{"compound": "Al3N2As", "space_group": "P63mc, No. 186", "method": "vdW-DF3-opt2", "density of electronic states g(E) within roughly 0.4 eV on either side of the Fermi level [states/eV per atom]": 0.119}
{"compound": "Co4Pt5Ni", "space_group": "P4/mmm, No. 123", "system": "Mn_Co (site 2 of 2), 25% Mn substitution", "method": "SOGGA11", "density of electronic states g(E) within roughly 0.4 eV on either side of the Fermi level [states/eV per atom]": 1.272, "degree of spin polarisation around EF [%]": -44.19, "total spin magnetic moment of the cell [μB]": 11.97, "largest local magnetic moment (spin contribution) [μB]": 3.632}
{"compound": "Mg3HfIn4", "space_group": "C2/m", "system": "Zn substituting for Mg (next to 4 Hf and 8 In), 1 in 12", "method": "DFT-HSE06", "density of electronic states g(E) within roughly 0.4 eV on either side of the Fermi level [states/eV per atom]": 0.395}
{"compound": "MnRh2In", "space_group": "P4/mmm, No. 123", "system": "Sn_In, biaxial ε∥ = -1% on (001), doping level 1/8", "method": "DFT-PBEsol", "density of electronic states g(E) within roughly 0.4 eV on either side of the Fermi level [states/eV per atom]": 0.590, "degree of spin polarisation around EF [%]": 61.58, "total spin magnetic moment of the cell [μB]": 34.82, "largest local magnetic moment (spin contribution) [μB]": 3.623}
{"compound": "ZrMo3S8", "space_group": "P-6m2", "method": "SOGGA11", "density of electronic states g(E) within roughly 0.4 eV on either side of the Fermi level [states/eV per atom]": 0.138}
{"compound": "La6NiSn2", "space_group": "Fm-3m, No. 225", "system": "Cu_Ni, on 1 of 4 sublattice sites", "method": "DFT-HSE06", "density of electronic states g(E) within roughly 0.4 eV on either side of the Fermi level [states/eV per atom]": 0.859}
{"compound": "MgSc2Au4In", "space_group": "R-3m, No. 166", "system": "In_Au^× (next to 6 Au, 1 In, 3 Mg and 4 Sc), 32 atoms/cell", "method": "vdW-DF3-opt1", "density of electronic states g(E) within roughly 0.4 eV on either side of the Fermi level [states/eV per atom]": 0.466}
{"compound": "Zr2Ti2CrN5", "space_group": "I4/mmm, No. 139", "system": "V_Zr^×, 50 atoms/cell", "method": "DFT-HSE06", "density of electronic states g(E) within roughly 0.4 eV on either side of the Fermi level [states/eV per atom]": 0.227, "degree of spin polarisation around EF [%]": -7.43, "total spin magnetic moment of the cell [μB]": 14.5, "largest local magnetic moment (spin contribution) [μB]": 2.805}
{"compound": "CaCu12", "space_group": "C2/m, No. 12", "method": "BEEF-vdW", "density of electronic states g(E) within roughly 0.4 eV on either side of the Fermi level [states/eV per atom]": 0.306}
{"compound": "ScFe2SnO6", "space_group": "R3, No. 146", "method": "LDA+U", "density of electronic states g(E) within roughly 0.4 eV on either side of the Fermi level [states/eV per atom]": 0.025, "degree of spin polarisation around EF [%]": -20.02, "largest local magnetic moment (spin contribution) [μB]": 4.248}
{"compound": "Zr2CoS4", "space_group": "Cm, No. 8", "system": "P_S (site 4 of 4), 25% P substitution", "method": "DFT-PBEsol", "density of electronic states g(E) within roughly 0.4 eV on either side of the Fermi level [states/eV per atom]": 0.613, "total spin magnetic moment of the cell [μB]": 0.000, "largest local magnetic moment (spin contribution) [μB]": 0.000}
{"compound": "Nb2CN", "space_group": "P-6m2, No. 187", "system": "As_N (site 2 of 2), on 1 of 12 sublattice sites", "method": "DFT-PBEsol", "density of electronic states g(E) within roughly 0.4 eV on either side of the Fermi level [states/eV per atom]": 0.506}
{"compound": "La5Ir2Sn", "space_group": "Fmmm, No. 69", "system": "Sn_i^×, 32 atoms/cell", "method": "DFT-PBEsol", "density of electronic states g(E) within roughly 0.4 eV on either side of the Fermi level [states/eV per atom]": 0.878}
{"compound": "Zr2PdNi3In2", "space_group": "P-4m2", "system": "Ti substituting for Zr, 1 in 8", "method": "DFT-HSE06", "density of electronic states g(E) within roughly 0.4 eV on either side of the Fermi level [states/eV per atom]": 0.520}
{"compound": "Hf2IrSi2", "space_group": "C2/m, No. 12", "system": "Bi_Si, on 1 of 12 sublattice sites", "method": "SOGGA", "density of electronic states g(E) within roughly 0.4 eV on either side of the Fermi level [states/eV per atom]": 0.367}
{"compound": "FePtMn2Ni4", "space_group": "Amm2, No. 38", "method": "MVS", "density of electronic states g(E) within roughly 0.4 eV on either side of the Fermi level [states/eV per atom]": 0.645, "degree of spin polarisation around EF [%]": -54.08, "largest local magnetic moment (spin contribution) [μB]": 3.627}